Computed values

With harmonic transition-state theory on r2SCAN+rVV10//rev-vdW-DF2, we obtain for SiI2* → SiI* + I* on Si-terminated TaSi2(10-12) with 15.7 Si/nm² preadsorbed (supercell area of 1.53 nm²) (remark: the same calculation in rev-vdW-DF2 missed its lab check on clean surfaces' barriers; the surface itself rearranges; the layer rearranges into a lower form than its reference; the barrier may be too high, as the path starts above the reactants' lowest state; counts from the reactant's rearranged layer; the top may be too high, as its layer is in a higher form than the reactant's; the layer is metastable) a log10 k_fwd (s⁻¹) at 200 °C of 8.9, a log10 k_fwd (s⁻¹) at 300 °C of 9.5, a log10 k_fwd (s⁻¹) at 400 °C of 10.0 and a log10 of the backward rate constant in site⁻¹ s⁻¹ at 300 °C and unit coverages of 6.0.
With harmonic transition-state theory on rev-vdW-DF2, we obtain for the reaction Ni(iPr-dad)2* + O* → Ni(CH3CH(CH3)NCHCHNC(CH3)CH3)(iPr-dad)* + OH* on Ni(111) (iPr-dad: 1,4-diisopropyl-1,4-diazabutadiene) (remark: this method missed its lab check on barriers) a log10 of the forward rate constant in s⁻¹ at 200 °C, per site at unit coverages of 3.6, a log10 of the forward rate constant in s⁻¹ at 300 °C, per site at unit coverages of 5.2 and a log10 of the forward rate constant in s⁻¹ at 400 °C, per site at unit coverages of 6.3.
Calculations on surface decomposition of CHCHCHCHCH* to CHCHCHCHC* + H* on the Si termination of Mo5Si3(110) with harmonic transition-state theory on RPBE//rev-vdW-DF2 yield a log10 k_fwd (s⁻¹) at 200 °C of 5.4, a log10 k_fwd (s⁻¹) at 300 °C of 6.8, a log10 k_fwd (s⁻¹) at 400 °C of 7.8 and a log10 of the backward rate constant in site⁻¹ s⁻¹ at 300 °C and unit coverages of 4.6.
Calculations on the reaction cyclo[CH(CH3)CH2CH2CH2CH2]* → cyclo[C(CH3)CH2CH2CH2CH2]* + H* on Rh(100) with harmonic transition-state theory on r2SCAN+rVV10//rev-vdW-DF2 (remark: the same calculation in rev-vdW-DF2 missed its lab check on barriers) yield a log10 k_fwd (s⁻¹) at 200 °C of 8.0, a log10 k_fwd (s⁻¹) at 300 °C of 8.8, a log10 k_fwd (s⁻¹) at 400 °C of 9.3, a log10 of the backward rate constant in site⁻¹ s⁻¹ at 300 °C and unit coverages of 6.1 and a log10 of the reactive sticking coefficient at 300 °C of -0.1.
With harmonic transition-state theory on optB88-vdW//rev-vdW-DF2, we obtain for the reaction HMe-amd* → Me-amd* + H* on Co(0001) (HMe-amd: N,N'-dimethylacetamidine, Me-amd: N,N'-dimethylacetamidinate) (remark: the same calculation in rev-vdW-DF2 missed its lab check on barriers) a log10 k_fwd (s⁻¹) at 200 °C of 10.1, a log10 k_fwd (s⁻¹) at 300 °C of 10.8, a log10 k_fwd (s⁻¹) at 400 °C of 11.3, a log10 of the backward rate constant in site⁻¹ s⁻¹ at 300 °C and unit coverages of 5.1 and a log10 of the reactive sticking coefficient at 300 °C of 0.0.
With harmonic transition-state theory on RPBE//rev-vdW-DF2, we obtain for the reaction CH2CHCH* → CHCHCH* + H* on Pt(111) a log10 k_fwd (s⁻¹) at 200 °C of 4.4, a log10 k_fwd (s⁻¹) at 300 °C of 6.0, a log10 k_fwd (s⁻¹) at 400 °C of 7.1 and a log10 of the backward rate constant in site⁻¹ s⁻¹ at 300 °C and unit coverages of 7.0.
With harmonic transition-state theory on r2SCAN+rVV10//rev-vdW-DF2, we obtain for bond cleavage in Ti(CH3)Cl3* giving Ti(CH3)Cl2* + Cl* on Si-terminated C54-TiSi2(111) after preadsorption of 17.6 Ti atoms nm⁻² (supercell area of 1.36 nm²) (remark: the same calculation in rev-vdW-DF2 missed its lab check on clean surfaces' barriers; the program warned about an electronic state; it may split as it lands; may be too fast, as any rise to the separated fragments isn't counted) a log10 k_fwd (s⁻¹) at 200 °C of 10.2, a log10 k_fwd (s⁻¹) at 300 °C of 10.6 and a log10 k_fwd (s⁻¹) at 400 °C of 11.0.
Calculations on the elementary step SiF3N(CH3)2* → N(CH3)2* + SiF3* on Ti5Si3(0001) with mixed Si/Ti termination with harmonic transition-state theory on rev-vdW-DF2 (remark: this method missed its lab check on barriers; the program warned about an electronic state) yield a log10 k_fwd (s⁻¹) at 200 °C of 8.0, a log10 k_fwd (s⁻¹) at 300 °C of 8.9, a log10 k_fwd (s⁻¹) at 400 °C of 9.6, a log10 of the backward rate constant in site⁻¹ s⁻¹ at 300 °C and unit coverages of 2.3 and a log10 of the reactive sticking coefficient at 300 °C of 0.0.
With harmonic transition-state theory on rev-vdW-DF2, we obtain for the reaction Ni(tmeda)* → Ni(CH3N(CH2)CH2CH2N(CH3)CH3)* + H* on Al-terminated Ni2Al3(10-11) (tmeda: tetramethylethylenediamine) (remark: this method missed its lab check on barriers) a log10 k_fwd (s⁻¹) at 200 °C of -0.3, a log10 k_fwd (s⁻¹) at 300 °C of 2.0, a log10 k_fwd (s⁻¹) at 400 °C of 3.6 and a log10 of the backward rate constant in site⁻¹ s⁻¹ at 300 °C and unit coverages of -1.5.
Calculations on the reaction AlI3* → AlI2* + I* on Al/Ir-terminated IrAl(110) precovered with 2.9 PF3 per nm² (1.02 nm² cell) with harmonic transition-state theory on optB88-vdW//rev-vdW-DF2 (remark: the same calculation in rev-vdW-DF2 missed its lab check on clean surfaces' barriers; an adsorbed state may be short-lived; the saddle has no imaginary mode on a rigid slab; the layer rearranges into a higher form than its reference, and a lower one may exist; may be too fast, as any rise to the separated fragments isn't counted) yield a log10 k_fwd (s⁻¹) at 200 °C of 11.8, a log10 k_fwd (s⁻¹) at 300 °C of 11.9 and a log10 k_fwd (s⁻¹) at 400 °C of 12.0.
Calculations on SiH4* → SiH3* + H* on acac-precovered Mo(110) (1.7 acac/nm²) (1.75 nm² cell, acac: acetylacetonate) with harmonic transition-state theory on optB88-vdW//rev-vdW-DF2 (remark: the same calculation in rev-vdW-DF2 missed its lab check on clean surfaces' barriers; the layer rearranges into a higher form than its reference, and a lower one may exist; an adsorbed state may be short-lived; it may split as it lands; the search may have missed a lower arrangement of the layer; no saddle, as the path falls straight to the products) yield a log10 k_fwd (s⁻¹) at 200 °C of 13.0, a log10 k_fwd (s⁻¹) at 300 °C of 13.1 and a log10 k_fwd (s⁻¹) at 400 °C of 13.1.
Calculations on the dissociation of adsorbed CHC(C)NH2 into adsorbed CHC(C)NH and H on the Co/Si-terminated CoSi2(110) surface with harmonic transition-state theory on rev-vdW-DF2 (remark: this method missed its lab check on barriers) yield a log10 k_fwd (s⁻¹) at 200 °C of 5.4, a log10 k_fwd (s⁻¹) at 300 °C of 6.6, a log10 k_fwd (s⁻¹) at 400 °C of 7.4 and a log10 of the backward rate constant in site⁻¹ s⁻¹ at 300 °C and unit coverages of 2.9.